DFT results

| crystal | symmetry | functional | density of states within about 0.2 eV of the Fermi level [states/eV per atom] | spin polarisation near the Fermi level [%] | largest spin moment on one atom [μB] |
|---|---|---|---|---|---|
| WVO4 | Cmmm | r2SCAN | 0.284 | 74.56 | 1.761 |